DFT results

Within r²SCAN+U, BaY2CoO5 [Pnma] (remark: has imaginary modes; without LO-TO splitting) is found to have a highest optical phonon frequency at Γ of 603 cm^-1. Within r2SCAN meta-GGA, tungsten dinitride [Fd-3m] (remark: without LO-TO splitting) is found to have a highest optical phonon frequency at Γ of 1251 cm^-1. Ag(O2)F [C2221] was studied in r2SCAN meta-GGA (remark: without LO-TO splitting), where its highest optical phonon frequency at Γ equals 1414 cm^-1. SrV2F6 [P-31m] was studied in r²SCAN+U (remark: without LO-TO splitting), where its highest optical phonon frequency at Γ equals 445 cm^-1.